{"formula": "monoclinic VInO4", "sg": "C2/m, #12", "xc": "r2SCAN+D3(BJ)", "formation energy [eV per atom]": -2.26}
{"formula": "Zr3HfS4Se4", "sg": "P1, #1", "case": "sulfur-site phosphorus (site 2 of 4), 1 in 8", "xc": "HSE06+D3(BJ)", "calculated maximum bandgap in the neighbourhood of the Fermi energy [eV]": 0.481, "calculated ε(lowest unoccupied) − ε(highest occupied) [eV]": 0.000}
{"formula": "Pd2RuMg3Ge3", "sg": "P-62m, #189", "xc": "HISS", "calculated E_gap [eV]": 0.00}
{"formula": "phi-In2Ag", "sg": "I4/mcm, #140", "case": "indium-site beryllium, 1 in 16", "xc": "MS-PBEl", "remark": "doubtful: it includes the strain energy of another functional's geometry", "substitution energy E_sub [eV]": 1.26}
{"formula": "ordered Hf1.5Ti0.5Pd", "sg": "P4mm, #99", "case": "(110) surface, 9.1 Å film", "xc": "MACE-MPA-0 (machine-learned potential)", "surface formation energy [J m⁻²]": 1.62}
{"formula": "BiNi2Hf2Sb", "sg": "C2/m, #12", "xc": "PET-OMat-S (machine-learned potential)", "remark": "doubtful: it includes the strain energy of another functional's geometry", "formation energy [eV per atom]": -0.41}
{"formula": "ordered Hf0.875Ti0.125C", "sg": "P4/mmm, #123", "case": "carbon-site boron (site 1 of 4), 1 in 16", "xc": "r2SCAN+SOC", "remark": "doubtful: it includes the strain energy of another functional's geometry", "substitution energy E_sub [eV]": 1.42}
{"formula": "beta1-AlCu3", "case": "aluminum-site bismuth, 25% Bi", "xc": "r2SCAN", "remark": "doubtful", "electronic density of states near the Fermi level (within about 0.4 eV) [states/eV per atom]": 0.300}
{"formula": "SnAg7", "sg": "Fm-3m, #225", "xc": "r2SCAN+SOC", "remark": "doubtful", "electronic density of states near the Fermi level (within about 0.4 eV) [states/eV per atom]": 0.274}
{"formula": "RhCu2In", "sg": "I-4m2", "xc": "PBEsol", "formation energy [eV per atom]": -0.12}
{"formula": "Al3Ga3AsSb5", "sg": "Pm, #6", "case": "neutral antimony monovacancy (site 5 of 5), 24-atom cell, from the pure elements", "xc": "PET-MAD-S 1.6 (machine-learned potential)", "defect formation energy [eV]": 3.69}
{"formula": "Rh2LaSi2N", "sg": "I4/mmm, #139", "xc": "PBEsol+DMFT", "max. long-lived d moment (PM state) [μB]": 0.046, "largest instantaneous d-shell magnetic moment [μB]": 1.157}
{"formula": "CuBa2O3", "sg": "Immm, #71", "case": "oxygen-site hydrogen (next to 2 Cu), 1 in 15", "xc": "HSE06", "remark": "doubtful: the cells may differ in a second way, such as a distortion that only some of them made, so their differences needn't come from the stated change", "electronic density of states near the Fermi level (within about 0.4 eV) [states/eV per atom]": 0.013}
{"formula": "TaW3S7Se", "sg": "Pm", "xc": "GFN1-xTB (tight binding)", "electronic density of states near the Fermi level (within about 0.4 eV) [states/eV per atom]": 0.396}
{"formula": "Ca2RhNiGe2", "sg": "P-4m2", "xc": "r2SCAN", "a-axis length [angstrom]": 4.177, "c-axis lattice parameter [angstrom]": 6.773}
{"formula": "Na3Fr2I5", "sg": "C2/m, #12", "case": "(010) surface, 7.4 Å film", "xc": "r2SCAN", "surface formation energy [J m⁻²]": 0.19}